r2SCAN gives Na2PbOTe [P4/mmm] (on the lattice of Na2CdOTe) (remark: doubtful) an extinction coefficient k at 193 nm of 1.693.